DFT results

EAM (force field) run on CoTa5 (space group C2/m, No. 12), (100) slab, film thickness 19.2 Å finished: surface energy = 2.52 J/m2
r2SCAN run on Fe3N2 (space group Pnma, No. 62), (001) slab, film thickness 16.5 Å finished: surface energy = 1.73 J/m2
SevenNet-l3i5 (machine-learned potential) run on Ca2CuAl3 (space group P63/mmc), (10-10) surface, 4.8 Å film finished: surface energy = 0.60 J/m2
r2SCAN run on AlNiRuMg (space group F-43m, No. 216), (110) slab, film thickness 8.4 Å finished: surface energy = 2.01 J/m2
vdW-DF3-opt2 run on ZnZr2Si (space group Amm2, No. 38), (010) slab, film thickness 3.8 Å (remark: doubtful: it includes the strain energy of another functional's geometry) finished: surface energy = 2.19 J/m2
PET-OMat-S (machine-learned potential) run on Ba3Ga4Si2 (space group C2/m), (110) surface, 12.1 Å film finished: surface energy = 0.65 J/m2
r²SCAN+D4 run on BiLuSr2O6 (space group P2_1/c, No. 14), (010) slab, film thickness 11.9 Å finished: surface energy = 1.41 J/m2
AM05 run on Sn2PdPt3La2 (space group P3m1, No. 156), (11-20) slab, film thickness 11.5 Å (remark: doubtful: it includes the strain energy of another functional's geometry) finished: surface energy = 1.25 J/m2
r²SCAN+SOC run on LaBi3 (space group I4/mmm), (100) surface, 9.4 Å film (remark: doubtful: it includes the strain energy of another functional's geometry) finished: surface energy = 0.54 J/m2
r2SCAN run on PtGeS (space group Pca2_1, No. 29), (100) slab, film thickness 5.9 Å finished: surface energy = 0.66 J/m2
WC run on SnAu (space group P4/mmm, No. 123), (110) slab, film thickness 4.9 Å (remark: doubtful: it includes the strain energy of another functional's geometry) finished: surface energy = 0.52 J/m2
HSE06 run on ZnNiPdSr (space group R3m, No. 160), (11-20) slab, film thickness 8.5 Å (remark: doubtful: it includes the strain energy of another functional's geometry) finished: surface energy = 0.96 J/m2
PBEsol run on RuRh3Co2 (space group P3m1), (11-20) surface, 4.0 Å film finished: surface energy = 2.94 J/m2
r2SCAN run on Y5SiSe4 (space group I4/m, No. 87), (100) slab, film thickness 18.1 Å finished: surface energy = 0.99 J/m2
optPBE-vdW run on MgSc3Ru2 (space group P4/mmm), (110) surface, 4.5 Å film (remark: doubtful: it includes the strain energy of another functional's geometry) finished: surface energy = 1.52 J/m2
HSE06 run on IrRhZnSn (space group F-43m), (110) surface, 6.6 Å film (remark: doubtful: it includes the strain energy of another functional's geometry) finished: surface energy = 1.41 J/m2
PET-MAD-S 1.6 (machine-learned potential) run on Al5Rh2Hf (space group I4/mmm, No. 139), (100) slab, film thickness 4.1 Å finished: surface energy = 1.99 J/m2
PBEsol run on SnIrTe4 (space group C2/m, No. 12), (010) slab, film thickness 4.1 Å finished: surface energy = 0.51 J/m2
rVV10 run on InPdPtY (space group F-43m, No. 216), (110) slab, film thickness 11.8 Å (remark: doubtful: it includes the strain energy of another functional's geometry) finished: surface energy = 1.17 J/m2
mBEEF run on FeHf4Si (space group P4/mcc, No. 124), (110) slab, film thickness 9.0 Å (remark: doubtful: it includes the strain energy of another functional's geometry) finished: surface energy = 1.77 J/m2
r2SCAN run on Al3Cu3Ni (space group R3m, No. 160), (11-20) slab, film thickness 4.0 Å finished: surface energy = 1.63 J/m2
LDA run on PtRh4 (space group I4/m, No. 87), (100) slab, film thickness 9.0 Å (remark: doubtful: it includes the strain energy of another functional's geometry) finished: surface energy = 3.00 J/m2
r²SCAN+rVV10 run on CuAg2Mg (space group I-4m2, No. 119), (100) slab, film thickness 3.9 Å finished: surface energy = 1.25 J/m2
PBEsol run on SnNiLa3 (space group P6_3/mmc, No. 194), (10-10) slab, film thickness 19.2 Å finished: surface energy = 0.69 J/m2